| Compound | Case | Functional | Remark | Ga 2p3/2 relative binding energy (substrate line set to zero) [eV] |
|---|---|---|---|---|
| (010)-oriented β-Ga$_2$O$_3$ with a hydroxylated surface (terminal OH: 5.8 × 10¹⁴ cm⁻², bridging OH: 5.8 × 10¹⁴ cm⁻²) | surface Ga atom (bonded to 5 O, and to O of the adsorbate; 1.7 Å below the adsorbate-free surface's top heavy atom) beside the adsorbed product of the step O-Sn(NMe2)3* + H2O → O-Sn(NMe2)2(OH)* + HNMe2 (earlier: Sn(NMe2)4 binds at O-H and loses NMe2 as HNMe2), coverage = 0.73/nm2 | PBEsol ΔSCF on r2SCAN+rVV10 geometries | its lab check passed, but had no case like this; the product may have lower forms | -0.10 |